Calculated properties

compound & space group & theory & result \\
\hline
hexagonal CsZnBi(11$\bar{2}$2) slab & #187 & RPBE & surface energy 0.15 J/m2 \\
orthorhombic Au$_2$GeTe$_2$S & #36 & HSE06+D3 & density 8.11 g/cm³; energy above competing phases 169 meV/atom \\
monoclinic Cu$_2$PdTe$_6$ & #14 & r2SCAN+rVV10 & energy of formation -0.05 eV/atom \\
Cu2HgSnSeS3 & Cm & r2SCAN+rVV10 & net moment 0.00 μB/atom \\